| Formula | System | Method | Remark | log10 of the forward prefactor in s⁻¹ at 250 °C, with the adsorbed state as the initial state |
|---|---|---|---|---|
| bare Cu(111) | reaction AlEt3 → C6H14Al* + H* (by C-H scission; AlEt3 = triethylaluminium) at a full inhibitor layer of butanethiol (bound by BuSH → C4H9S* + ½ H2; 6.1 per nm²), less one molecule per cell,, 1.48 nm² cell, gas at 10 Pa | transition-state theory on r2SCAN+rVV10 | not checked against measurements; with estimated vibrations | 12.5 |